Formula, Symmetry, Case, Method, Result
Cs2HfBr4Cl2, "C2/m, monoclinic", -, r2SCAN+rVV10, effective mass of electrons along the crystallographic b axis 0.89 m0; m_e* at 21° from [101] 7.8 m0; m_e* at 18° from [10−1] 26 m0
intermetallic La4IrPtAg2, "P2/m, monoclinic", -, DFT-r2SCAN, "plasma frequency 3.27 eV; root-mean-square Fermi velocity 4.00 ×10⁵ m/s; resistivity–mean free path product (ρλ) 20.9 ×10⁻¹⁶ Ω m²; ω_p,min 2.99 eV; maximum plasma frequency 3.68 eV; ρ × λ (best axis) 16.6 ×10⁻¹⁶ Ω m²"
magnesium cobalt manganese oxide MgCoMnO4, "P2/m, monoclinic", -, r2SCAN+U, mean Bader charge on magnesium atoms 1.76 e; mean Bader charge on cobalt atoms 1.40 e; mean Bader charge on manganese atoms 1.96 e; mean Bader charge on oxygen atoms -1.28 e
manganese cobalt nickel germanide MnCoNiGe, "F-43m, cubic", -, DFT-r2SCAN, minimum Co–Ge interatomic distance 2.50 Å; minimum Mn–Ni interatomic distance 2.50 Å
TlAg2CrCl8, P2/m, -, r2SCAN+U+rVV10, minimum Cr–Cl interatomic distance 2.35 Å; minimum Tl–Cl interatomic distance 2.52 Å; minimum Ag–Cl interatomic distance 2.63 Å
ZnNi2WO6, R3, -, r2SCAN+U, Pugh ratio (K/G) 2.36; longitudinal wave velocity 5.17 km/s; S-wave velocity V_S 2.69 km/s; v_m 3.01 km/s; Debye temperature θ_D 408 K; minimum lattice thermal conductivity 1.2 W/mK
platinum indium antimonide Pt8In2Sb, "P4/mmm, tetragonal", -, DFT-r2SCAN, resistivity–mean free path product along the worst axis 24.5 ×10⁻¹⁶ Ω m²
tripod kagome Gd3Mg2Sb3O14, -, 155Gd Mössbauer spectrum, DFT-r2SCAN, Gd Mössbauer isomer shift with respect to a source in SmPd3 0.57 mm/s; Gd quadrupole coupling constant -6.45 mm/s; EFG tensor eigenvalue V_zz for Gd -14.7 ×10²¹ V/m²; electric field gradient asymmetry η at the gadolinium nucleus 0.69
potassium uranium tungsten oxide K2UWO6, "I4/mmm, tetragonal", -, r2SCAN+U, minimum W–O interatomic distance 1.90 Å; minimum U–O interatomic distance 2.11 Å; minimum K–O interatomic distance 2.93 Å
La12AlSi5, Immm, -, DFT-r2SCAN, imaginary part of the interband dielectric function at 3 eV 12; imaginary part of the interband dielectric function at 5 eV 6.7
intermetallic MgFePt2, "P4/mmm, tetragonal", -, DFT-r2SCAN, formation energy per atom -0.60 eV/atom
MnHCl3, "P-1, triclinic", -, r2SCAN+U+rVV10, magnitude of e²qQ/h at the H site 0.126 MHz; highest zero-field quadrupole resonance frequency of the H nuclei 0.095 MHz
lithium cobalt phosphide Li2Co12P7, "P-6, hexagonal", -, DFT-r2SCAN, d(log moment)/d(log volume) 5.46; bulk modulus B 191 GPa
intermetallic Hf3Zr4Co2, "C2/m, monoclinic", -, DFT-r2SCAN, Hf 5d contribution to N(E_F) in states per eV per Hf atom 0.66; Zr 4d contribution to N(E_F) in states per eV per Zr atom 1.03; Co 3d contribution to N(E_F) in states per eV per Co atom 0.51
strontium gold antimonide Sr2Au3Sb, "Fmmm, orthorhombic", -, DFT-r2SCAN, Sr 4d contribution to N(E_F) in states per eV per Sr atom 0.37; Au 5d contribution to N(E_F) in states per eV per Au atom 0.072; Sb 5s contribution to N(E_F) in states per eV per Sb atom 0.020; Sb 5p contribution to N(E_F) in states per eV per Sb atom 0.43
magnesium titanium vanadium oxide Mg30TiVO32, "P4/mmm, tetragonal", -, r2SCAN+U, 3d orbital population per Ti atom (occupied states) 2.7; centre of gravity of the occupied Ti 3d states with respect to the top of the valence band -1.90 eV; 3d orbital population per V atom (occupied states) 3.6; centre of gravity of the occupied V 3d states with respect to the top of the valence band -2.11 eV; 2p orbital population per O atom (occupied states) 5.5; centre of gravity of the occupied O 2p states with respect to the top of the valence band -5.92 eV